Calculations on Na_{i}-Pt_{Si} in silicon-I (charge 0, spin 1/2, about C1 symmetry, nucleus: Pt with 4 Si at 2.32 to 2.38 Å and 1 Na at 2.67 Å, part of the defect and with the most spin) with r2SCAN on HSE06 geometries (remark: transition-metal guests' couplings missed their lab check; the ground state is unsure; the orbital term is left out, and may be large; in a test radical the isotropic part was over 25% off the all-electron value) yield an axial component (A_∥ − A_iso)/2 of the ¹⁹⁵Pt hyperfine tensor of 229 MHz.

With PBEsol on HSE06 geometries, we obtain for a Pt_{Al} center in 2H-aluminum nitride (charge -1, spin 1, about Cs symmetry, nucleus: Pt with 4 N at 2.11 to 2.17 Å, part of the defect and with the most spin) (remark: transition-metal guests' couplings missed their lab check; the orbital term is left out, and may be large) an axial component (A_∥ − A_iso)/2 of the ¹⁹⁵Pt hyperfine tensor of -85.0 MHz.

Calculations on Pt on Ti's site in rutile TiO2 in P42/mnm (charge -1, spin 1/2, about D2h symmetry, nucleus: Pt with 6 O at 2.02 to 2.08 Å, part of the defect and with the most spin) with r2SCAN on HSE06 geometries (remark: transition-metal guests' couplings missed their lab check; the orbital term is left out, and may be large; in a test radical the isotropic part was over 25% off the all-electron value) yield an axial component (A_∥ − A_iso)/2 of the ¹⁹⁵Pt hyperfine tensor of 148 MHz.

With PBEsol on HSE06 geometries, we obtain for a Pt_{Zr} center in monoclinic zirconia in P21/c (charge +1, spin 1/2, about C1 symmetry, nucleus: Pt with 6 O at 1.93 to 2.10 Å, part of the defect, 1.93 Å from the atom with the most spin) (remark: transition-metal guests' couplings missed their lab check; the orbital term is left out, and may be large) an axial component (A_∥ − A_iso)/2 of the ¹⁹⁵Pt hyperfine tensor of -160 MHz.